{"formula": "SrPtSn2Ge", "sg": "I4mm", "xc": "r²SCAN", "remark": "metallic, and in good metals electrons carry most of the heat", "bulk over shear modulus": 2.33, "longitudinal sound speed [km/s]": 3.81, "transverse sound speed [km/s]": 1.99, "mean sound speed [km/s]": 2.23, "Debye temperature [K]": 229, "minimum lattice thermal conductivity [W/(m K)]": 0.52}
{"formula": "triclinic C14H17ClN2OS2", "sg": "P-1, triclinic", "xc": "r2SCAN+rVV10", "volume [Å³ per atom]": 9.8}
{"formula": "NiPdAl2", "sg": "P4/mmm", "xc": "r²SCAN", "mean Bader charge (Ni) [e]": -1.40, "mean Bader charge (Pd) [e]": -2.20, "mean Bader charge (Al) [e]": 1.80}
{"formula": "orthorhombic Mg5In3", "sg": "Fmmm, orthorhombic", "xc": "r²SCAN", "absorption of a small sphere in water (400 to 700 nm) [μm²/μm³]": 5.8, "absorption of a small sphere in water (700 to 1350 nm) [μm²/μm³]": 2.2}
{"formula": "trigonal PbZrV2O8", "sg": "P-3m1, trigonal", "xc": "r²SCAN", "mean Bader basin volume (Pb) [Å³]": 21.6, "mean Bader basin volume (Zr) [Å³]": 10.2, "mean Bader basin volume (V) [Å³]": 7.6, "mean Bader basin volume (O) [Å³]": 17.2}
{"formula": "hexagonal Laves phase LuOs2", "xc": "r²SCAN", "plasma frequency [eV]": 3.99, "rms Fermi velocity [×10⁵ m/s]": 3.32, "resistivity times mean free path [×10⁻¹⁶ Ω m²]": 10.9, "lowest plasma frequency [eV]": 3.19, "highest plasma frequency [eV]": 5.23, "resistivity times mean free path along best axis [×10⁻¹⁶ Ω m²]": 6.49}
{"formula": "YbMgGe", "sg": "Pnma", "xc": "r²SCAN", "electrons per atom (filled shells, Ge 4p)": 3.7, "band centre from the Fermi level (filled shells, Ge 4p) [eV]": -2.44}
{"formula": "orthorhombic Fr2CrSe2", "sg": "Ibam, orthorhombic", "xc": "r2SCAN+rVV10", "electrons per atom (filled shells, Cr 3d)": 4.8, "band centre from the valence band top (filled shells, Cr 3d) [eV]": -1.45, "electrons per atom (filled shells, Se 4p)": 5.1, "band centre from the valence band top (filled shells, Se 4p) [eV]": -2.48}
{"formula": "Ni2Cu3Ga8", "sg": "Cmmm", "xc": "r²SCAN", "mean Bader charge (Ni) [e]": -0.61, "mean Bader charge (Cu) [e]": -0.30, "mean Bader charge (Ga) [e]": 0.26}
{"formula": "tetragonal BaSrBiO4", "sg": "I4mm, tetragonal", "xc": "r²SCAN", "formation energy [eV per atom]": -2.19}
{"formula": "tetragonal Sc4NiAg3", "sg": "P4/mmm, tetragonal", "xc": "r²SCAN", "interband ε2 (0.5 eV)": 48, "interband ε2 (0.75 eV)": 17, "interband ε2 (1 eV)": 9.8, "interband ε2 (1.25 eV)": 6.0, "interband ε2 (1.5 eV)": 5.7, "interband ε2 (2 eV)": 6.4}
{"formula": "Ca2IrSi2", "sg": "P4/mbm", "case": "193Ir Mössbauer spectrum", "xc": "r²SCAN", "isomer shift against Ir metal (Ir) [mm/s]": 0.17}
{"formula": "rhombohedral CaBi2GaO6", "sg": "R3, rhombohedral", "xc": "r²SCAN", "hole mass (in the ab plane) [m_e]": 8.1, "hole mass (along c) [m_e]": 8.1}
{"formula": "monoclinic Na2MnNpS4", "sg": "P2/m, monoclinic", "xc": "r²SCAN", "magnetic moment [μB per atom]": 0.00}
{"formula": "CaCu2AgAl2", "sg": "Cmmm", "xc": "r²SCAN", "states at the Fermi level per eV per atom of its element (Ca 3d)": 0.31, "states at the Fermi level per eV per atom of its element (Cu 3d)": 0.069, "states at the Fermi level per eV per atom of its element (Ag 4d)": 0.041, "states at the Fermi level per eV per atom of its element (Al 3p)": 0.32}
{"formula": "orthorhombic CoOCl2", "sg": "Immm, orthorhombic", "xc": "HSE06", "theoretical band gap [eV]": 0.00}
{"formula": "tetragonal Mn3Ni12Ag", "sg": "P4/mmm, tetragonal", "xc": "r²SCAN", "magnetic moment [μB per atom]": 1.17}
{"formula": "orthorhombic Cu5Ga6", "sg": "Immm, orthorhombic", "xc": "r²SCAN", "electrons per atom (filled shells, Cu 3d)": 9.7, "band centre from the Fermi level (filled shells, Cu 3d) [eV]": -4.06, "electrons per atom (filled shells, Ga 4s)": 1.2, "band centre from the Fermi level (filled shells, Ga 4s) [eV]": -7.02, "electrons per atom (filled shells, Ga 4p)": 2.4, "band centre from the Fermi level (filled shells, Ga 4p) [eV]": -4.58}
{"formula": "tetragonal YSc2InO", "sg": "P4/mmm, tetragonal", "xc": "r²SCAN", "nearest neighbours (Sc–O) [Å]": 2.24, "nearest neighbours (Y–O) [Å]": 2.36, "nearest neighbours (Y–In) [Å]": 3.17}
{"formula": "tetragonal Sr4Mg3", "sg": "I4/mmm, tetragonal", "xc": "r²SCAN", "states at the Fermi level [per eV per atom]": 0.90}
{"formula": "trigonal NaTlSO4", "sg": "P31c, trigonal", "xc": "r²SCAN", "mean Bader basin volume (Na) [Å³]": 9.1, "mean Bader basin volume (Tl) [Å³]": 32.0, "mean Bader basin volume (S) [Å³]": 3.6, "mean Bader basin volume (O) [Å³]": 17.8}
{"formula": "orthorhombic Pt5Ga2Al", "sg": "Pbam, orthorhombic", "xc": "r²SCAN", "plasma frequency [eV]": 3.80, "rms Fermi velocity [×10⁵ m/s]": 5.47, "resistivity times mean free path [×10⁻¹⁶ Ω m²]": 20.2, "lowest plasma frequency [eV]": 3.32, "highest plasma frequency [eV]": 4.53, "resistivity times mean free path along best axis [×10⁻¹⁶ Ω m²]": 15.6}
{"formula": "monoclinic AgAu6Zn2", "sg": "C2/m, monoclinic", "xc": "r²SCAN", "interband ε2 (0.5 eV)": 77, "interband ε2 (0.75 eV)": 47, "interband ε2 (1 eV)": 25, "interband ε2 (1.25 eV)": 13, "interband ε2 (1.5 eV)": 7.7, "interband ε2 (2 eV)": 3.6}
{"formula": "orthorhombic Sc2ZrZn", "sg": "Imm2, orthorhombic", "xc": "r²SCAN", "formation energy [eV per atom]": -0.15}
{"formula": "orthorhombic EuReH9", "sg": "Cmcm, orthorhombic", "xc": "r²SCAN", "electrons per atom (filled shells, Eu 5d)": 1.2, "band centre from the valence band top (filled shells, Eu 5d) [eV]": -5.55, "electrons per atom (filled shells, Eu 4f)": 7.0, "band centre from the valence band top (filled shells, Eu 4f) [eV]": -0.15, "electrons per atom (filled shells, Re 5d)": 6.0, "band centre from the valence band top (filled shells, Re 5d) [eV]": -5.24}
{"formula": "CsTl2AcCl6", "sg": "R3", "xc": "r2SCAN shifted to the HSE06 gap+SOC", "refractive index at long wavelengths": 1.78, "electronic permittivity": 3.18, "refractive index at 589 nm": 1.83, "birefringence at long wavelengths": 0.023, "birefringence at 589 nm": 0.025, "Abbe number": 26}
{"formula": "Ru2HfSi", "sg": "Fm-3m", "xc": "r²SCAN", "nearest neighbours (Ru–Hf) [Å]": 2.66, "nearest neighbours (Ru–Si) [Å]": 2.66}
{"formula": "orthorhombic Ba4PtAg3", "sg": "Pmm2, orthorhombic", "xc": "r²SCAN", "permittivity at 633 nm (ε1)": -2.4, "permittivity at 633 nm (ε2)": 10}
{"formula": "Li2MnSiO4", "sg": "Pmn21", "xc": "r2SCAN+U", "distance to the next valence band of its spin [eV]": 0.00}
{"formula": "C12H32Au2Cl8N2O6", "sg": "P-1", "xc": "r2SCAN+SOC", "valence spin splitting [meV]": 0.00, "valence spin splitting coefficient α [eV Å]": 0.00, "conduction spin splitting [meV]": 0.00, "conduction spin splitting coefficient α [eV Å]": 0.00}
{"formula": "trigonal Y3Cu2Ga", "sg": "P-3m1, trigonal", "xc": "r²SCAN", "remark": "metallic, and in good metals electrons carry most of the heat", "bulk over shear modulus": 2.04, "longitudinal sound speed [km/s]": 4.52, "transverse sound speed [km/s]": 2.46, "mean sound speed [km/s]": 2.74, "Debye temperature [K]": 293, "minimum lattice thermal conductivity [W/(m K)]": 0.68}
{"formula": "tetragonal BaSr4Co2N4", "sg": "P4/ncc, tetragonal", "xc": "r2SCAN shifted to the HSE06 gap", "theoretical onset above band gap [eV]": 0.21, "onset of direct absorption at 10 per μm [eV]": 1.69, "direct absorption at 589 nm [per μm]": 9.9, "efficiency of an ideal solar cell 0.5 μm thick by direct absorption [%]": 26.7}